{"formula": "beryllium zinc selenide (BeZn3Se4)", "sg": "P-43m", "case": "ε_[001] = -3%, uniaxial", "xc": "GLLB-SC", "average electron effective mass [m_e]": 0.16}
{"formula": "CB4Cl6O", "sg": "R3m", "case": "+1.5% shear strain between [11-20] and [0001]", "xc": "TASK", "remark": "doubtful", "average electron effective mass [m_e]": 5.75}
{"formula": "ordered Cd0.2Zn0.8Se0.6Te0.4", "sg": "Cm", "xc": "PBEsol", "average electron effective mass [m_e]": 0.07}
{"formula": "Kr", "sg": "P63/mmc", "xc": "MS-B86bl", "average electron effective mass [m_e]": 0.55, "measured": "Kr (solid, Fm-3m): electron mass = 0.5 m_e (from Wannier series of methyl iodide impurity, impurity absorption spectra)"}
{"formula": "copper bismuth scandium selenide (Cu2BiScSe4)", "sg": "I-42m", "xc": "PBEsol", "average electron effective mass [m_e]": 1.94}
{"formula": "ordered BaAl0.5Ga0.5SnH", "sg": "P3m1", "case": "ε_[0001] = +2.25%, uniaxial", "xc": "GLLB-SC", "average electron effective mass [m_e]": 0.06}
{"formula": "C2H4N2S2", "sg": "P21/c", "xc": "HSE06+D3", "average electron effective mass [m_e]": 1.20}
{"formula": "GeS2", "sg": "P42/nmc", "case": "P = 3 GPa", "xc": "HSE06+D3", "average electron effective mass [m_e]": 0.24}
{"formula": "Cd2InSbO6", "sg": "R3", "case": "ε_[0001] = +1.5%, uniaxial", "xc": "HSE06", "average electron effective mass [m_e]": 0.21}
{"formula": "Cd2Mg4S5Se", "sg": "P3m1", "xc": "r2SCAN", "average electron effective mass [m_e]": 0.27}
{"formula": "Cd4ZnS5", "sg": "R3m", "case": "+1.6% biaxial strain in the (0001) plane", "xc": "r2SCAN", "average electron effective mass [m_e]": 0.16}
{"formula": "KBe2BO3F2", "sg": "R32", "xc": "SCAN", "average electron effective mass [m_e]": 0.58}
{"formula": "ordered Zn0.5Cd0.5Sn2O3", "sg": "Pm", "case": "P = 2.5 GPa", "xc": "r2SCAN", "average electron effective mass [m_e]": 0.73}
{"formula": "GeSe2", "sg": "Fdd2", "case": "+3.6% shear strain between [100] and [010]", "xc": "r2SCAN", "average electron effective mass [m_e]": 1.11}
{"formula": "Rb2MoOCl5", "sg": "I4mm", "case": "+2% biaxial strain in the (110) plane", "xc": "r2SCAN", "remark": "doubtful", "average electron effective mass [m_e]": 2.06}
{"formula": "aluminum nitride (AlN)", "case": "applied [11-20]–[1-100] shear of +2.25%", "xc": "PBEsol", "average electron effective mass [m_e]": 0.29}
{"formula": "C5RuSe5", "sg": "C2/c", "case": "at 8 GPa", "xc": "BEEF-vdW", "average electron effective mass [m_e]": 0.73}
{"formula": "C14H22CuN4", "sg": "P-1", "case": "P = 1 GPa", "xc": "HSE06+D3(BJ)", "remark": "doubtful: the cell isn't fully relaxed", "average electron effective mass [m_e]": 4.11}
{"formula": "ordered In0.125Ga0.875Se0.875S0.125", "sg": "P3m1", "case": "P = 3 GPa", "xc": "r2SCAN+D3(BJ)", "average electron effective mass [m_e]": 0.36}
{"formula": "POBr3", "sg": "Pmn21", "xc": "rev-vdW-DF2", "average electron effective mass [m_e]": 1.09}
{"formula": "Ga2O3", "sg": "Pbcn", "xc": "r2SCAN", "average electron effective mass [m_e]": 0.23, "measured": "Ga2O3 (β, C2/m): electron mass = 0.28 m_e (isotropic average, n-type, optical Hall effect)"}
{"formula": "C10H22MnN4O16P4", "sg": "P-1", "xc": "r2SCAN+rVV10+SOC", "remark": "doubtful", "average electron effective mass [m_e]": 7.39}
{"formula": "As2S3", "sg": "P-1", "case": "biaxially strained by +1% in the (001) plane", "xc": "r2SCAN+D3(BJ)", "remark": "doubtful", "average electron effective mass [m_e]": 0.82}
{"formula": "Te2O2SeS", "sg": "Pm", "case": "biaxially strained by +2% in the (001) plane", "xc": "TASK", "average electron effective mass [m_e]": 0.31}
{"formula": "C16H10HgN4S4", "sg": "C2", "case": "under biaxial strain of -2.4% in the (001) plane, other dimensions fixed", "xc": "r2SCAN+D3(BJ)", "remark": "doubtful", "average electron effective mass [m_e]": 0.63}
{"formula": "C6H14N2Te10", "sg": "P-1", "xc": "HSE06+D3(BJ)", "average electron effective mass [m_e]": 0.45}
{"formula": "strontium calcium zirconium oxide (SrCaZr3O8)", "sg": "Cm", "xc": "HSE06", "average electron effective mass [m_e]": 1.12}
{"formula": "C4H16B5NO11", "sg": "P1", "case": "biaxially strained by +0.75% in the (001) plane", "xc": "rVV10", "remark": "doubtful: the cell isn't fully relaxed", "average electron effective mass [m_e]": 0.72}
{"formula": "SeF6", "sg": "Im-3m", "case": "at 6 GPa", "xc": "r2SCAN+D3(BJ)", "average electron effective mass [m_e]": 0.72}
{"formula": "Rb2MgBr2Cl2", "sg": "I4/mmm", "case": "cell parameters taken from Cs2MgBr2Cl2", "xc": "HSE06", "average electron effective mass [m_e]": 0.38}
{"formula": "Rb4F3Br", "sg": "Pmmm", "xc": "HSE06", "average electron effective mass [m_e]": 0.46}
{"formula": "C3F5AuClN", "sg": "P21/m", "xc": "r2SCAN+D3(BJ)", "average electron effective mass [m_e]": 1.53}